Calculated properties

trigonal InAl$_{2}$P$_{3}$ (P3m1, No. 156) by PET-MAD-S 1.6+D3(BJ) (machine-learned potential) -> κ$_{l}$,avg (300 K) 34.87 W m-1 K-1, lattice contribution to the thermal conductivity normal to the c axis at 300 K 42.43 W m-1 K-1, lattice thermal conductivity in the c direction at 300 K 19.74 W m-1 K-1, average lattice thermal conductivity of the isotopically pure crystal at 300 K 34.94 W m-1 K-1
rhombohedral LiScS$_{2}$ (R-3m, No. 166) by DFT (PBEsol) -> polycrystalline shear modulus in the Voigt-Reuss-Hill approximation 40.02 GPa, VRH Young's modulus 98.08 GPa, C$_{11}$ 138.1 GPa, C$_{12}$ 34.31 GPa, C$_{13}$ 27.45 GPa
orthorhombic TiMo$_{3}$ (Cmmm, No. 65) by PET-OMat-S (machine-learned potential) -> B$_{0}$ 205 GPa
hexagonal LaCu$_{2}$ (P6/mmm, No. 191), at 2.5 GPa by DFT (LDA) -> average DOS within approximately ±0.2 eV of the Fermi level 0.589 states/eV per atom, ⟨v$_{F}$⟩ 5.464 10⁵ m/s, isotropically averaged Drude plasma energy 5.421 eV, ħω_p,ab 5.825 eV, free-carrier plasma energy in the c direction 4.504 eV, directionally averaged resistivity–mean free path product 10.47 10⁻¹⁶ Ω m²
hexagonal NbWCo$_{6}$ (P-6m2, No. 187) by WC -> average DOS within approximately ±0.2 eV of the Fermi level 0.959 states/eV per atom
rhombohedral LiAsO$_{3}$ (R-3c, No. 167) by RPBE -> electron effective mass 0.54 m_e
cubic YCu$_{2}$In (Fm-3m, No. 225), in the YAg$_{2}$In lattice by DFT (LDA) -> lowest q = 0 optical phonon frequency ν$_{opt}$ (minus sign if imaginary) 67.71 cm⁻¹
rhombohedral Ag$_{2}$Au (R-3m, No. 166) by revPBE -> mean atomic volume 18 A^3/atom